Simulation summary

HISS gives a vacancy of Ga next to interstitial H in beta-Ga2O3 (space group C2/m) (on the Ga site with 4 O neighbours at a mean 1.84 Å, net spin 2 μB at charge 0 and 1 μB at charge -1, in a metastable form at charge 0) (remark: one charge is never the lowest (negative U); the spin is unsure; such barriers missed their lab check, and real ones can be far lower) a nonradiative electron capture barrier in the Marcus approximation, charge state 0 before capture of 0.92 eV.